Simulation summary

According to PBE+D3(BJ), a substitutional Sc impurity at the Ti site in SnTiSSe<sub>3</sub> (Pm) (x_Sc = 12.5%) (remark: doubtful) has a mean density of states in a window of roughly ±0.4 eV centred on E<sub>F</sub> of 0.332 states/eV per atom.

According to r2SCAN meta-GGA, As substituting for Se in a sheet of WSeTe (1 in 12) (remark: doubtful) has a work function Φ of 5.4 eV.

According to DFT-LDA, the (11-20) surface of Sn<sub>2</sub>Pb<sub>3</sub>SSe<sub>4</sub> (R3m) (8.5 Å thin film) (remark: doubtful: it includes the strain energy of another functional's geometry) has a surface energy γ of 0.4 J/m^2.

According to DFT (PBE), a (111) slab of LuH<sub>2</sub> (roughly 14 angstroms thick) has a mean density of states in a window of roughly ±0.2 eV centred on E<sub>F</sub> of 0.163 states/eV per atom.